At the r²SCAN level, a V_O–S pair near the Al2O3/In0.5Ga0.5As(001) heterointerface, cation-terminated substrate (0.1 Å inside In0.5Ga0.5As from interface 1, the cation-terminated top In0.5Ga0.5As (001) surface capped by Al2O3) (remark: one site in one model; includes a wider rearrangement of the stack; not checked against measurements) shows a passivation reaction energy (negative if exothermic) exchanging atoms with orthorhombic S8 (Fermi level at mid-gap of In0.5Ga0.5As) of -0.69 eV and a passivation reaction energy (negative if exothermic) from H2S, releasing H2 (Fermi level at mid-gap of In0.5Ga0.5As) of -0.40 eV.